Calculated properties

At the LDA level, NiCoGeSi (Pm) shows a mean density of states in a window of roughly ±0.4 eV centred on E<sub>F</sub> of 0.369 states/eV per atom.